First-principles data

Calculations on interstitial O near the interface of SiO2 on Si(111) (0.9 Å into the Si from interface 1, bonded to 2 Si at charge 0) with TASK (remark: one site in one model; shallow levels aren't counted; the defect moves or rebonds away from this site) yield a single stable charge state over the full range of E$_F$ in the Si gap of 0.00 e.